formula; symmetry; case; theory; remark; formation energy [eV]
Pt5PdTe12; C2/m; neutral Te vacancy (site 3 of 4), 36-atom cell, from the pure elements; rVV10; -; 1.7
monoclinic Zr₅N₅O₂; C2/m; neutral C at an interstitial site (Cᵢ), 36-atom supercell, elemental reference states; PET-OMAD-S (machine-learned potential); -; 2.7
monoclinic YScN₂; C2; neutral missing Sc atom (v_Sc) (site 3 of 3), 36-atom supercell, elemental reference states; BLYP; doubtful: it includes the strain energy of another functional's geometry; 8.0
cubic Mo₆IrCu; Pm-3; neutral missing Ir atom (v_Ir), 32-atom supercell, elemental reference states; DFT (r2SCAN); -; 3.5